SrIrGeSi2 (I4mm) | r2SCAN | g(EF) 0.35 per eV per atom
Au7Ge (Fm-3m) | r2SCAN | g(EF) 0.25 per eV per atom
SrAuIn2 (Cmcm) | r2SCAN | g(EF) 0.31 per eV per atom
CaWB4 (P6/mmm) | r2SCAN | g(EF) 0.17 per eV per atom
La3Ga3Ge (Imm2) | r2SCAN | g(EF) 0.61 per eV per atom
Ca2Ni4SnSi (P-3m1) | r2SCAN | g(EF) 0.53 per eV per atom
Mg2Ni6N (Fm-3m) | r2SCAN | g(EF) 0.55 per eV per atom
La2Au3Ga (Pmm2) | r2SCAN | g(EF) 0.58 per eV per atom
FePt2Cu2 (C2/m) | r2SCAN | g(EF) 0.40 per eV per atom
SrSc2Ga4 (Immm) | r2SCAN | g(EF) 0.54 per eV per atom
Ba4Pt2Bi5 (P2/m) | r2SCAN+rVV10 | g(EF) 0.35 per eV per atom
CuAu3 (I4/mmm) | r2SCAN | g(EF) 0.26 per eV per atom
BaCoGe (C2/m) | r2SCAN | g(EF) 0.35 per eV per atom
Sc2FeSn2 (C2/m) | r2SCAN | g(EF) 0.49 per eV per atom
Y6SiSe5 (C2/m) | r2SCAN | g(EF) 0.39 per eV per atom
Rb2Co3AcF12 (R-3) | r2SCAN+U | g(EF) 0.29 per eV per atom